We ran r²SCAN on LiZr2Ni2 (space group P4/mbm) and found that its heat of formation is -0.25 eV/atom.
When CaCo4O5 (space group Pbcn) is calculated with r2SCANh, the heat of formation is -1.71 eV/atom.
When alpha-LiFeO2-type LiInO2 is calculated with GGA-PBE, the heat of formation is -1.70 eV/atom.
We ran r²SCAN on EuIrGa3 (space group I4mm) and found that its heat of formation is -0.62 eV/atom.
We ran r²SCAN on Rb2Zn3SiP4 (space group C222) and found that its heat of formation is -0.47 eV/atom.
When NiFeSe4 (space group P21/c) is calculated with r2SCAN+rVV10, the heat of formation is -0.34 eV/atom.
When Cs3CuO2 (space group P4_2/mnm) is calculated with r²SCAN, the heat of formation is -1.13 eV/atom.
When Rb2CaO2 (space group Ibam) is calculated with r2SCAN+rVV10, the heat of formation is -1.91 eV/atom.